DFT results

We ran HISS+SOC on CsRb2AuC4N4 in No. 9 (remark: doubtful: the cell isn't fully relaxed) and found that its energy of mixing from Cs3AuC4N4 and Rb3AuC4N4 in the R3c structure is 2.755 meV/atom.